Formula  Symmetry  Case  Theory  Remark  Result
Hf₃Mn₂Ir  P4/mmm  Mo_Hf defect (next to 6 Hf and 8 Mn), 8.33% Mo-doped  r2SCAN+rVV10  -  density of states within about 0.4 eV of the Fermi level 0.611 states/eV per atom; net spin moment of the cell 0.000 μB; largest spin moment on one atom 0.000 μB
CoNiPt₂Se₈  P1  -  SOGGA  -  density of states within about 0.4 eV of the Fermi level 0.356 states/eV per atom
PdCoGe  P6̄2m  -  r2SCAN+rVV10  not the ground state  density of states within about 0.4 eV of the Fermi level 0.489 states/eV per atom; spin polarisation near the Fermi level -50.77 %; largest spin moment on one atom 1.562 μB
Sc₄Ge₂O  I4/mmm  Sn_Ge defect, 1 in every 10 substituted  LDA  -  density of states within about 0.4 eV of the Fermi level 0.783 states/eV per atom
EuCu3Mn4O12  Im-3  -  r²SCAN  not the ground state  density of states within about 0.4 eV of the Fermi level 0.376 states/eV per atom; spin polarisation near the Fermi level 64.06 %; largest spin moment on one atom 6.062 μB
NbAlC  P4/nmm  -  vdW-DF3-opt2  -  density of states within about 0.4 eV of the Fermi level 0.461 states/eV per atom
Sn₅Ge₇  P3  -  optB88-vdW  -  density of states within about 0.4 eV of the Fermi level 0.127 states/eV per atom
Sc₄CSb₂  I4/mmm  Sn_Sb defect, 1 in every 10 substituted  GGA-PBEsol  -  density of states within about 0.4 eV of the Fermi level 0.710 states/eV per atom